Calculated properties

freestanding HfO₂ membrane with (100) faces and 6 cation layers, derived from the polar oIII polymorph (Pca2_1), polar axis c, with 1 × (O replaced by NH) on each face per 25 Å² cell
functional: r²SCAN+rVV10
remark: not checked against measurements
interlayer separation Δz between cation planes 1 and 2 (plane 1 at the surface, two-face average): 2.620 angstrom
interlayer separation Δz between cation planes 2 and 3 (plane 1 at the surface, two-face average): 2.630 angstrom
interlayer separation Δz between cation planes 3 and 4 (plane 1 at the surface, two-face average): 2.625 angstrom

amorphous Si₃N₄ surface with 4.3 NH₂ and 4.3 NH groups per nm², F atom (bonded to Cl; accepting an H bond from N; one of 3 alike) of intact adsorbed ClF3, coverage 0.86 per nm²
functional: r²SCAN on r²SCAN+rVV10 geometries
remark: one small patch, and a learned potential made the glass; the surface is metastable, as it has a lower form; at best metastable, as a reacted form is lower
atoms-in-molecules (AIM) charge on F in the ground state: -0.53 e
initial-state ΔBE(F 1s) range across like atoms (max − min): 0.16 eV

a-In–Ga–Zn–O with cation ratio In:Ga:Zn = 2:1:1, Zn atom (bonded to 5 O; 3.18 Å from the defect) at interstitial H (charge -1; as a hydroxyl; nearest metals In at 2.6 Å, In at 2.7 Å, Zn at 2.8 Å, Ga at 2.8 Å and Zn at 3.2 Å)
functional: r²SCAN
remark: not checked against measurements; a learned potential made the glass; it may ionize in a larger cell; metals trap two of the electrons, and in HSE06 such forms are almost never as stable as charge +1; without the cell's charged background, about 0.2 eV higher per unit of positive charge; with the core hole its sign may differ
initial-state Zn 1s core-level shift (CLS) from the mean Zn binding energy in the defect-free film: 0.10 eV
Zn 1s binding energy shift without final-state effects, relative to the same atom in the absence of the defect: 0.11 eV

interstitial H in a stack of monoclinic HfO2(010) between Mo(110) electrodes with 5.6 more O per nm², 3.3 Å inside the electrode from interface 1, 9.4×10¹³ per cm²
functional: HSE
remark: one site in one model
QTAIM atomic charge of H: -0.55 e